Calculations on ordered K1.5Na0.5PbO3 [No. 12] with r²SCAN shifted to the HSE06 gap yield a n(0) of 1.98, an ε∞ of 3.93, a refractive index at 589 nm of 2.08, a Δn(λ → ∞) of 0.080, an optical birefringence at 589 nm of 0.095 and an Abbe's number of 11.
With r²SCAN+U shifted to the HSE06 gap, we obtain for delafossite CuCoO2 a n(0) of 2.72, an ε∞ of 7.41, a refractive index at 589 nm of 2.98, a Δn(λ → ∞) of 0.171, an optical birefringence at 589 nm of 0.238 and an optical absorption edge at 1 μm⁻¹ (direct transitions only) of 3.21 eV.
Calculations on Ac3 N6 P2 Tm1 [No. 164] with r²SCAN shifted to the HSE06 gap yield a n(0) of 2.57, an ε∞ of 6.61, a refractive index at 589 nm of 2.80, a Δn(λ → ∞) of 0.043, an optical birefringence at 589 nm of 0.027 and an optical absorption edge at 1 μm⁻¹ (direct transitions only) of 2.29 eV.
With r²SCAN shifted to the HSE06 gap with spin–orbit coupling, we obtain for Cs2PbI4 [C2/m] a n(0) of 2.11, an ε∞ of 4.45, a refractive index at 589 nm of 2.28, a Δn(λ → ∞) of 0.081, an optical birefringence at 589 nm of 0.125 and an optical absorption edge at 1 μm⁻¹ (direct transitions only) of 2.68 eV.
Calculations on Ga1 Ni1 O3 [No. 2] with r²SCAN+U shifted to the HSE06 gap yield a n(0) of 2.49, an ε∞ of 6.19, a refractive index at 589 nm of 2.88, a Δn(λ → ∞) of 0.511, an optical birefringence at 589 nm of 0.699 and an optical absorption edge at 1 μm⁻¹ (direct transitions only) of 2.19 eV.
Calculations on Ho1 Li3 Se6 Tb2 [No. 12] with r²SCAN shifted to the HSE06 gap yield a n(0) of 2.47, an ε∞ of 6.11, a refractive index at 589 nm of 2.65, a Δn(λ → ∞) of 0.110, an optical birefringence at 589 nm of 0.151 and an optical absorption edge at 1 μm⁻¹ (direct transitions only) of 3.47 eV.
Calculations on Cr1 O4 Sm1 [No. 98] with r²SCAN+U shifted to the HSE06 gap yield a n(0) of 2.13, an ε∞ of 4.54, a refractive index at 589 nm of 2.45, a Δn(λ → ∞) of 0.184, an optical birefringence at 589 nm of 0.233 and an optical absorption edge at 1 μm⁻¹ (direct transitions only) of 2.28 eV.
With r²SCAN shifted to the HSE06 gap, we obtain for Li2CeN2 [P-3m1] a n(0) of 2.59, an ε∞ of 6.70, a refractive index at 589 nm of 2.82, a Δn(λ → ∞) of 0.309, an optical birefringence at 589 nm of 0.377 and an Abbe's number of 7.4.
With r²SCAN shifted to the HSE06 gap, we obtain for Na2SiH6 [Fm-3m] a n(0) of 1.74, an ε∞ of 3.03, a refractive index at 589 nm of 1.78, an optical absorption edge at 1 μm⁻¹ (direct transitions only) of 4.41 eV, a theoretical absorption edge offset above Eg of 1.88 eV and an optical absorption edge at 10 μm⁻¹ (direct transitions only) of 6.57 eV.
With r²SCAN+U shifted to the HSE06 gap, we obtain for Ce1 Cl6 Mg1 Rb1 [No. 163] a n(0) of 1.55, an ε∞ of 2.39, a refractive index at 589 nm of 1.56, a Δn(λ → ∞) of 0.022, an optical birefringence at 589 nm of 0.023 and an Abbe's number of 62.
With r²SCAN+rVV10 shifted to the HSE06 gap, we obtain for C10H8Cl2N2S2Sn [No. 15] a n(0) of 1.91, an ε∞ of 3.66, a refractive index at 589 nm of 1.98, a Δn(λ → ∞) of 0.135, an optical birefringence at 589 nm of 0.161 and an Abbe's number of 17.
With r²SCAN+rVV10 shifted to the HSE06 gap, we obtain for Br4 I2 K2 Pt1 [No. 139] a n(0) of 2.24, an ε∞ of 5.01, a refractive index at 589 nm of 2.68, a Δn(λ → ∞) of 0.222, an optical birefringence at 589 nm of 0.589 and an optical absorption edge at 1 μm⁻¹ (direct transitions only) of 2.15 eV.
Calculations on C10H18N2O6 [No. 4] with r²SCAN+rVV10 shifted to the HSE06 gap yield a n(0) of 1.62, an ε∞ of 2.63, a refractive index at 589 nm of 1.64, a Δn(λ → ∞) of 0.154, an optical birefringence at 589 nm of 0.174 and an Abbe's number of 41.
With r²SCAN shifted to the HSE06 gap with spin–orbit coupling, we obtain for H4 Pt1 Rb2 [No. 136] a n(0) of 1.74, an ε∞ of 3.01, a refractive index at 589 nm of 1.79, a Δn(λ → ∞) of 0.005, an optical birefringence at 589 nm of 0.005 and an Abbe's number of 19.
With r²SCAN+U shifted to the HSE06 gap, we obtain for F6 Mo1 V1 [No. 225] a n(0) of 1.50, an ε∞ of 2.24, a refractive index at 589 nm of 1.51, an optical absorption edge at 1 μm⁻¹ (direct transitions only) of 3.69 eV, a theoretical absorption edge offset above Eg of 1.38 eV and an optical absorption edge at 10 μm⁻¹ (direct transitions only) of 5.24 eV.
With r²SCAN+rVV10 shifted to the HSE06 gap, we obtain for C3H8N2S2 [No. 14] a n(0) of 1.86, an ε∞ of 3.45, a refractive index at 589 nm of 1.91, a Δn(λ → ∞) of 0.265, an optical birefringence at 589 nm of 0.309 and an Abbe's number of 22.